bare Ru(0001), reaction [C4H10Si]* + Ru(tmm)(CO)3 → [C4H10Si]Ru(tmm)(CO)2* + CO (Ru(tmm)(CO)3 = tricarbonyl(trimethylenemethane)ruthenium) at a full inhibitor layer of butylsilane (bound by SiH3(nBu) → SiC4H10* + H2; 6.3 per nm²), less one molecule per cell,, 1.57 nm² cell | rev-vdW-DF2//r²SCAN+rVV10 (remark: not checked against measurements; a structure isn't fully relaxed; from a constrained structure, not a true saddle; the reference layer relaxed to a lower form) | transition-state energy relative to the separated reactants 6.48 eV | energy barrier with respect to the adsorbed state 6.85 eV